{"compound": "bare W(110)", "system": "HfCl4 adsorbed on a full inhibitor layer of 3-hexyne (bound by hexyne → C6H9* + ½ H2; 3.4 per nm²), less one molecule per cell,, 1.48 nm² cell", "method": "rev-vdW-DF2//r²SCAN+rVV10", "remark": "not checked against measurements", "molecular adsorption energy (negative if bound) [eV]": -0.53}
{"compound": "amorphous SiO2 surface bearing 4.1 OH groups per nm²", "system": "tricarbonyl(trimethylenemethane)ruthenium adsorbed on a full inhibitor layer of (dimethylamino)trimethylsilane (bound by SiMe3(NMe2) + H* → SiC3H9* + C2H7N; 2.8 per nm²), less one molecule per cell,, supercell area of 1.45 nm²", "method": "r²SCAN+rVV10", "remark": "not checked against measurements; one patch of a glass that a learned potential made; the slab has a lower form", "molecular adsorption energy (negative if bound) [eV]": -0.66}
{"compound": "bare Cu(111)", "system": "isopropoxodimethylaluminium adsorbed on a full inhibitor layer of acetylacetone (enol) (bound by Hacac → C5H7O2* + ½ H2; 2.7 per nm²), 1.48 nm² cell", "method": "optB88-vdW//r²SCAN+rVV10", "remark": "not checked against measurements; the inhibitors move aside, over an unknown barrier", "molecular adsorption energy (negative if bound) [eV]": -1.40}
{"compound": "amorphous Si3N4 with 4.3 NH2 and 4.3 NH per nm²", "system": "tetrakis(ethylmethylamido)hafnium adsorbed on a full inhibitor layer of acetylacetone (enol) (bound by Hacac + NH2* → C5H7O2* + NH3; 3.4 per nm²), 1.16 nm² cell", "method": "r²SCAN+rVV10", "remark": "not checked against measurements; one patch of a glass that a learned potential made; the slab has a lower form", "molecular adsorption energy (negative if bound) [eV]": -0.90}